r2SCAN+rVV10 run on freestanding (101)-oriented ZrO2 thin film 8 cation layers thick, cut from the ferroelectric orthorhombic Pca2_1 phase, polar axis c, with 4 H2O taken up on each face and 1 × (H⁺ taken off on the positive face and H⁺ added on the negative face) per 37 Å² cell (remark: the same calculation in HSE06 missed its lab check; some molecules are loosely bound and turn easily; sensitive to the arrangement of H; the k-mesh can miss a band edge) finished: ionisation energy (from the bulk band edge, polarization's positive face) = 6.41 eV, ionisation energy (from the bulk band edge, polarization's negative face) = 5.11 eV
r2SCAN+rVV10 run on a free-standing (111) film of 5 cation layers cut from monoclinic (P21/c) Hf0.5Zr0.5O2, Hf and Zr in alternate planes, with 1 NH3 taken up on each face per 49 Å² cell (remark: not checked against measurements; sensitive to the arrangement of H; the k-mesh can miss a band edge) finished: ionisation energy (mean of both faces) = 6.01 eV, electron affinity (mean of both faces) = 1.67 eV, computed band gap (counting any surface states) = 4.34 eV
r2SCAN+rVV10 run on a free-standing (001) film of 6 cation layers cut from polar orthorhombic (Pca21) HfO2, polar axis c, with 2 × (OH⁻ added on the positive face and H⁺ added on the negative face) per 26 Å² cell, faces named by its polarization as cut (remark: not checked against measurements; the film left that phase as it relaxed, and what it became depends on the search; sensitive to the arrangement of H; the k-mesh can miss a band edge) finished: ionisation energy (polarization's positive face) = 6.72 eV, ionisation energy (polarization's negative face) = 6.72 eV, electron affinity (polarization's positive face) = 2.18 eV, electron affinity (polarization's negative face) = 2.19 eV, computed band gap (counting any surface states) = 4.54 eV